The reaction [C2H2N3]* + Ru(tmm)(CO)3 → [C2H2N3]Ru(tmm)(CO)2* + CO (Ru(tmm)(CO)3 = tricarbonyl(trimethylenemethane)ruthenium) at a full inhibitor layer of 1,2,4-triazole (bound by triazole → C2H2N3* + ½ H2; 5.4 per nm²) on clean Cu(111) (surface cell area 1.48 nm², p = 10 Pa) was studied in transition-state theory on optB88-vdW//r²SCAN+rVV10 (remark: not checked against measurements; with estimated vibrations), where its E_a for desorption of the gaseous product (Arrhenius, 250 °C) equals 0.33 eV and its log10(k_des/s⁻¹) of the gaseous product at 250 °C equals 11.3.
The reaction O-H* + Mn(iPr-amd)2 → O-Mn(iPr-amd)* + HiPr-amd (Mn(iPr-amd)2 = bis(N,N'-diisopropylacetamidinato)manganese) on methylated amorphous SiO2 as a model for SiOCH, with 2.8 Si–CH3 nm⁻² and 1.4 OH nm⁻² (surface cell area 1.45 nm², p = 10 Pa) was studied in transition-state theory on rev-vdW-DF2//r²SCAN+rVV10 (remark: not checked against measurements; an upper limit; one patch of a glass that a learned potential made; the slab may have a lower form), where its E_a for desorption of the gaseous product (Arrhenius, 250 °C) equals 1.35 eV and its log10(k_des/s⁻¹) of the gaseous product at 250 °C equals 6.8.
Within transition-state theory on optB88-vdW//r²SCAN+rVV10, the reaction [C6H6N]* + HfCl4 → Cl* + [C6H6N]HfCl3 at a full inhibitor layer of aniline (bound by aniline + OH* → C6H6N* + H2O; 3.3 per nm²) on OH-terminated hexagonal La2O3(0001) at a coverage of 10.0 OH nm⁻² (surface cell area 1.20 nm², p = 10 Pa) (remark: not checked against measurements; in the adsorbed product the ligand only bridges to the surface; other bonds change too; the slab has a lower form; the surface has many forms, and lower ones may exist; with estimated vibrations) is found to have an E_a for desorption of the gaseous product (Arrhenius, 250 °C) of 1.38 eV and a log10(k_des/s⁻¹) of the gaseous product at 250 °C of 7.4.
The reaction N-H* + Y(MeCp)3 → N-Y(MeCp)2* + MeCpH (Y(MeCp)3 = tris(methylcyclopentadienyl)yttrium) on a-Si3N4 with an areal density of 4.3 per nm² for NH2 and 4.3 per nm² for NH (surface cell area 1.16 nm², p = 10 Pa) was studied in transition-state theory on r²SCAN+rVV10 (remark: not checked against measurements; its edge-sharing tetrahedra may be unusually reactive; one patch of a glass that a learned potential made; the reference surface relaxed to a lower form; the slab has a lower form), where its E_a for desorption of the gaseous product (Arrhenius, 250 °C) equals 0.76 eV, its lg(A/s⁻¹), desorption of the gaseous product, T = 250 °C equals 17.2 and its log10(k_des/s⁻¹) of the gaseous product at 250 °C equals 9.9.